Simulation summary

- ZnAs2 (space group P21/c): HSE06 computed smallest direct band-gap energy Eg,dir 1.13 eV; vs measured: band gap 0.92 eV
- cadmium zinc telluride CdZnTe2 (space group P-4m2), temperature: 300, mass of: Cd, mass: 24.3: Boltzmann equation in r²SCAN+rVV10, with Cd's mass set to 24.3 share of κ_lat due to interband phonon tunnelling at 300 K (r2SCAN, Boltzmann equation, mass substitution on one element) 1.00 %, four-phonon scattering fraction for heat-carrying modes at 300 K from the Boltzmann transport equation with r2SCAN and an altered atomic mass for one element 26.0 %, phonon MFP at 50% κL accumulation at 300 K from the r2SCAN BTE with the atomic mass of one element modified 164.6 nm, κph,a (300 K, r2SCAN BTE, modified mass for one atomic species) 9.25 W/mK, b-direction κph at 300 K from the Peierls–Boltzmann equation at the r²SCAN level, with one element assigned a different atomic mass 9.25 W/mK, κph ∥ c (300 K, phonon BTE, DFT-r2SCAN, modified mass for one element) 8.01 W/mK
- Lu3AlO6 (space group P21/m): r²SCAN+rVV10 ρ_calc 8.75 g/cc, cohesive energy 7.18 eV/atom
- LaHfSbO6 (space group P312): r²SCANh mean atomic volume 14.3 Å3/atom
- Ca5Al intermetallic (space group Pnma): r2SCAN mean atomic volume 38.3 Å3/atom
- bismuth nickel oxide Bi2NiO6 (space group P4_2/mnm): Boltzmann equation in r²SCAN+U (remark: without scattering by spins) ratio of maximum to minimum directional lattice thermal conductivity at 300 K from the Boltzmann transport equation with r2SCAN+U 1.05, lattice thermal conductivity along the least conductive direction at 300 K (BTE, r2SCAN+U) 10.69 W/mK, average κ_lat (r2SCAN+U, 300 K) 10.86 W/mK
- LaAuSn (space group P63mc): r2SCAN enthalpy of formation -0.96 eV/atom
- silver zinc gallium telluride AgZnGaTe3 (space group C222_1), carriers: holes, per-atom: 0.1: r2SCAN superconducting critical temperature Tc at a hole concentration of 0.1 per atom in r2SCAN 0.0 K, superconducting critical temperature Tc at a hole doping of 0.1 per atom (anisotropic theory, r2SCAN) 0.0 K, EPC constant λ at a p-type doping level of 0.1 holes/atom (r2SCAN) 0.34, logarithmic average phonon frequency ω_log at 0.1 holes per atom in r2SCAN 6.7 meV
- Pb2La4I3 (space group P-3m1): r²SCAN+rVV10 net magnetization 0.00 μ_B/atom
- CsTbCdSe3 (space group Cmcm): r2SCAN B0 25 GPa
- CsNaTiO3 (space group Cmcm): r²SCAN+rVV10 lattice thermal conductivity along the most conductive direction at 300 K (BTE, r2SCAN) 8.33 W/mK
- yttrium gold silicide YAu6Si2 (space group P4/mmm): r2SCAN G 24 GPa, elastic modulus (E) 69 GPa